Crystal, Case, Method, Remark, ¹⁷O NMR quadrupolar coupling parameter C_Q [MHz]
a-InGaZnO4 obtained at a quenching rate of 270 K ps⁻¹, "O atom (bonded to 2 Ga and 2 Zn at 1.84 to 2.11 Å), defect-free, melt-quenched sample 2", r²SCAN with semicore states, "such values missed their lab check; a learned potential made the glass; the sign means little, as η is near 1", -2.50